Computed values

Formula & Space group & Functional & Result \\
\hline
Ca2Ge3O8 & C2/m, monoclinic & r2SCAN & compression modulus 148 GPa \\
Ba2Cu(AsO4)2 & C2/m & r2SCAN+U & TMF 38 K; Curie–Weiss θ -38 K; magnon bandwidth 20 meV; maximum spin-wave velocity 16 km s⁻¹ \\
Y2ScGaO & P4/mmm & r2SCAN & compression modulus 96 GPa \\
Li3Nb2VO6 & C2/m, monoclinic & r2SCAN+U & Vzz at the Nb nucleus -3.87 ×10²¹ V/m²; quadrupole asymmetry parameter for niobium 0.37; Nb quadrupolar coupling magnitude 29.9 MHz; highest-frequency Nb NQR line 4.93 MHz; Vzz at the V nucleus -5.99 ×10²¹ V/m²; quadrupole asymmetry parameter for vanadium 0.97 \\
LaScSe3 & Pnma & r2SCAN+rVV10 & K/μ 1.90; vl 4.59 km s⁻¹; speed of sound (transverse waves) 2.56 km s⁻¹; average elastic wave velocity vm 2.85 km s⁻¹; Debye temp. 292 K; κL,min 0.64 W/m-K \\
Na2Ce2Br7 & Imm2, orthorhombic & r2SCAN+U shifted to the HSE06 gap & zero-frequency electronic refractive index 2.33; ε_inf 5.41; RI at 589 nm 2.36; Δn (long-wavelength limit) 0.751; Δn at 589 nm 1.358; optical absorption edge at 1 μm⁻¹ (direct transitions only) 1.19 eV \\
SrMg30FeO32 & P4/mmm, tetragonal & r2SCAN+U & energy offset ΔE to the next same-spin valence band 2.10 eV; energy offset to the valence-band maximum of the other spin channel 0.35 eV \\
NiMn2O6 & C2/m, monoclinic & r2SCAN+U+rVV10 & compression modulus 80 GPa \\
La2CoIr3Ge4 & P-4m2, tetragonal & r2SCAN & enthalpy of formation -0.76 eV per atom \\
C7H15NO4 & P21 & r2SCAN+rVV10 & elastic tensor component C44 15.4 GPa; elastic tensor component C55 7.1 GPa; elastic tensor component C66 10.9 GPa; elastic tensor component C15 0.3 GPa; elastic tensor component C25 -0.6 GPa; elastic tensor component C35 1.5 GPa \\
Bi2Sb2Te3 & R-3m, rhombohedral & r2SCAN+rVV10 & ωp 1.01 eV; RMS Fermi velocity 5.77 ×10⁵ m/s; figure of merit ρ0λ 299 ×10⁻¹⁶ Ω m²; lowest Drude plasma frequency 0.62 eV; largest principal plasma frequency 1.16 eV; ρλ along the most favorable axis 229 ×10⁻¹⁶ Ω m² \\
LaAuGa2 & Cmcm, orthorhombic & r2SCAN & theoretical Eg (with SOC) 0.00 eV \\
Sc2IrPd & P4/mmm & r2SCAN & wavelength of the reflectance dip 410 nm; reflectivity at the bottom of the spectral dip 28 % \\
RhPtSb & F-43m, cubic & r2SCAN & Re(ε) at 633 nm -5.0; ε″(633 nm) 12 \\
LaRh2IrB & P4/mmm, tetragonal & r2SCAN & absorption cross section per particle volume (C_abs/V) for a small sphere immersed in water, 400 to 700 nm 12 μm²/μm³; absorption cross section per particle volume (C_abs/V) for a small sphere immersed in water, 700 to 1350 nm 3.8 μm²/μm³ \\
La3Ag4Ga2 & C2/m, monoclinic & r2SCAN & absorptive part of the interband relative permittivity at 0.5 eV 63; absorptive part of the interband relative permittivity at 0.75 eV 54; absorptive part of the interband relative permittivity at 1 eV 37; absorptive part of the interband relative permittivity at 1.25 eV 27; absorptive part of the interband relative permittivity at 1.5 eV 21; absorptive part of the interband relative permittivity at 2 eV 13 \\